compound	system	functional	remark	ΔE‡ from the separately adsorbed reactants [eV]
CH3C* + O* → CH2C* + OH* on Mo(321)	-	optB88-vdW//rev-vdW-DF2	the same calculation in rev-vdW-DF2 missed its lab check	1.25
CH3C(C)C(CH)CH2* + O* → CH3C(C)C(C)CH2* + OH* on Ru(10-15)	-	rev-vdW-DF2	this method missed its lab check	1.40
N2H4* + F* → NH2NH* + HF* over Ir(111) at an F precoverage of 11.6 per nm²	periodic surface cell of 1.03 square nanometres	optB88-vdW//rev-vdW-DF2	the same calculation in rev-vdW-DF2 missed its lab check on clean surfaces' barriers; a lower minimum lies just before the saddle	0.68
CH3CHC(O)CHCHCHCH* + O* → CH3CHC(O)CHCHCHC* + OH* on Rh(111)	-	rev-vdW-DF2	this method missed its lab check	1.28